First-principles data

| crystal | space group | theory | calculated VBM–CBM gap [eV] | measured |
|---|---|---|---|---|
| Si2Te3 | C2/c | HSE | 2.4 | Si2Te3 (P-31c): band gap = 2.2 eV |